DFT results

## Pd2Pt2SiGe in P4mm, 1:1 superlattice
GGA-PBEsol results
DOS within ~0.4 eV of EF: 0.203 states/eV per atom

## Ti6TeS in C2/m, 2:2 superlattice
DFT-LDA results
DOS within ~0.4 eV of EF: 0.942 states/eV per atom

## Ag2AuPt in R3m
v2-sregTM results
DOS within ~0.4 eV of EF: 0.355 states/eV per atom

## InAlCu2V2 in P4mm, 1:1 superlattice
WC results
DOS within ~0.4 eV of EF: 0.598 states/eV per atom

## Ga2AuRe in Pmma
HISS results
DOS within ~0.4 eV of EF: 0.275 states/eV per atom

## GaScY2C in P4/mmm
PBEsol+SOC results
DOS within ~0.4 eV of EF: 0.407 states/eV per atom

## C49 TiSi2
LAK results
DOS within ~0.4 eV of EF: 0.258 states/eV per atom

## ZnMgSrBaN in Pmmm, 3:3 superlattice
r²SCAN results
DOS within ~0.4 eV of EF: 0.642 states/eV per atom